## Cd1 Mn4 S8 Zn1 (space group F$\bar{4}$3m, no. 216)
SevenNet-l3i5 (machine-learned potential) results
remark: doubtful: the cell and its end members may not have kept one structure
energy of mixing ΔE$_{mix}$ (reference states: ZnMn$_2$S$_4$ and CdMn$_2$S$_4$, both in space group Fd$\bar{3}$m): 11.25 meV per atom